formula, system, method, remark, QTAIM charge of the attacked As center [e], atoms-in-molecules (AIM) net charge of the leaving arsenic [e], QTAIM charge of the molecule's O atom [e], AIM charge on the hydrogen atom being transferred [e]
As₂Se₃ in the amorphous state, "reaction As-As + H2O → As-OH + H-As of one molecule with one As-As bond, at one 2.57 Å bond picked for a low transition state and for a low product, with the attacked As bonded to 2 Se and 1 As, and the leaving As to 2 Se and 1 As at angles of 97° and 98° to the bond, with the molecule beside it, before it reacts", r2SCAN+rVV10, a learned potential made the glass, 0.31, 0.36, -1.27, 0.62